With r2SCAN meta-GGA, we obtain for EuYAl6B8O24 (C2, no. 5) an electron effective mass m* of 40.00 m₀.
Calculations on Bi3AuO6 (Cmc21) with r2SCAN meta-GGA yield an electron effective mass m* of 0.98 m₀.
With r2SCAN+rVV10, we obtain for CeRbTe4 (P4/nbm, no. 125) an electron effective mass m* of 2.90 m₀.
Calculations on CaAgK2Cl5 (Cmc21, no. 36) with r2SCAN+rVV10 yield an electron effective mass m* of 0.49 m₀.
Calculations on C6H5O2N (P-1) with r2SCAN+rVV10 yield an electron effective mass m* of 3.90 m₀.
With r2SCAN+rVV10, we obtain for CeCaNa2Te4 (P2/m, no. 10) an electron effective mass m* of 40.00 m₀.
Calculations on CsGdCdTe3 (Cmcm) with r2SCAN+rVV10 yield an electron effective mass m* of 42.00 m₀.
Calculations on BiCa2Ba2SbO (I4mm, no. 107) with r2SCAN+rVV10 yield an electron effective mass m* of 0.20 m₀.
Calculations on RbCuCdF6 (Imma) with r2SCAN meta-GGA yield an electron effective mass m* of 3.70 m₀.
With r2SCAN+U, we obtain for Sc2HfVO6 (R3) an electron effective mass m* of 5.70 m₀.
With r2SCAN+rVV10, we obtain for NpCeNa2Te4 (P2/m, no. 10) an electron effective mass m* of 1.20 m₀.
Calculations on W3HfRb2O12 (R-3m, no. 166) with r2SCAN meta-GGA yield an electron effective mass m* of 1.50 m₀.
With r2SCAN+rVV10, we obtain for Sn2SF2 (C2/m, no. 12) an electron effective mass m* of 0.54 m₀.
Calculations on RuPSe (P21/c, no. 14) with r2SCAN meta-GGA yield an electron effective mass m* of 1.30 m₀.
With r2SCAN meta-GGA, we obtain for V3Cr2TlS8 (Cm, no. 8) an electron effective mass m* of 15.00 m₀.
Calculations on BiZnSrH (P3m1, no. 156) with r2SCAN meta-GGA yield an electron effective mass m* of 0.07 m₀.